Simulation summary

## Na4Ag2ICl5 (C2/m)
HSE06 results
remark: doubtful: it includes the strain energy of another functional's geometry
enthalpy of mixing ΔH_mix from the Immm end members Na2AgCl3 and Na2AgI3: 15.85 meV atom⁻¹